DFT results

According to rev-vdW-DF2//r2SCAN+rVV10, the reaction H* + H* → H2(g) (recombinative desorption) at the two atoms of one dimer (Ge-H and Ge-H) on Si0.5Ge0.5(001)-2×1 with H surface coverage, in-plane lattice constant fixed to that of Si (ε = −2.0%) (lateral cell area of 2.36 nm²) (remark: r2SCAN+rVV10 missed its lab check on barriers; a higher saddle may lie on the way; one random arrangement of the alloy; other bonds change too; the surface rearranged as it relaxed) has an activation barrier of 1.97 eV and an energy barrier of the reverse surface reaction, from adsorbed products of 1.01 eV.

At the harmonic transition-state theory on optB88-vdW//rev-vdW-DF2 level, the reaction MoCp(NO)* → Mo(NO)* + (Cp)* on Mo(110) (remark: the same calculation in rev-vdW-DF2 missed its lab check on barriers; a ligand is bound by another atom than usual; the path may rise further; only an estimate, as no saddle converged) shows a lg(k_rev/s⁻¹) at 300 °C, site-normalised, unit coverages of 7.1.

According to r2SCAN+rVV10, a Cl atom (bonded to Si of the surface) of reacted HfCl4 (split into Cl3Hf (on Si) and Cl (on Si)) on bare Si(111), with adatoms and rest atoms (2×2) (coverage 0.65 per nm²) (remark: the real surface's full reconstruction is left out; other products may be lower) has an adsorbate–surface Cl–Si bond length of 2.09 Å and a z coordinate relative to the highest non-hydrogen atom of the slab without adsorbate of 0.9 Å.

According to r2SCAN-D4//ωB97X-D3(BJ), the gas-phase dissociative ionization e⁻ + tBuNHNH2 → (CH3)2CNHNH2 + CH3⁺ + 2 e⁻ (parent molecule: tert-butylhydrazine) has a minimum energy thermochemically required for the reaction at 0 K of 13.16 eV.

At the CCSD(T)//ωB97X-D3(BJ) level, AlH3⁻ formation from gaseous AlH3(AsH3) by electron-induced dipolar dissociation with loss of AsH3⁺ (remark: not checked against measurements) shows a minimum energy thermochemically required for the reaction at 0 K of 9.75 eV.

According to r2SCAN on r2SCAN+rVV10 geometries, a Cl atom (bonded to 3 Cu of the surface) of reacted POCl3 (split into Cl2OP (on Cu) and Cl (on Cu)) on pristine Cu(111) (areal coverage of 1.14 per square nanometer) (remark: other products may be lower) has a ground-state Bader charge of Cl of -0.53 e, a net Bader charge of the core-ionized chlorine atom, core-hole charge included of -0.02 e and a change in adsorbate Bader electron population from the ground state to the core-hole state (overestimates electron transfer) of 0.55.

According to PW6B95-D3(BJ)//ωB97X-D3(BJ), the gas-phase protolysis Ru(EtCp)(dmpd) + N2H4 → Ru(NH2NH)(dmpd) + EtCpH (EtCpH: 1-ethylcyclopentadiene, dmpd: 2,4-dimethylpentadienyl) (remark: the same calculation in ωB97M-V missed its lab check on transition metals' reaction enthalpies) has an enthalpy change from reactants to products at 298 K of 192.3 kJ mol⁻¹.

At the r2SCAN level, an O atom (bonded to 3 Ga at 1.83 to 2.02 Å) in amorphous InGaO_x (In/Ga = 1/2) (sample 1, generated by quenching, no defect introduced) (remark: such values missed their lab check; a learned potential made the glass) shows an electric quadrupole coupling constant C_Q of the O-17 nucleus of 5.18 MHz and an electric-field-gradient (EFG) asymmetry η of 0.35.